Computed values

## SrCaY4O8 (Amm2)
DFT (PBEsol) results
remark: doubtful
directionally averaged hole effective mass (harmonic mean): 1.353 m_0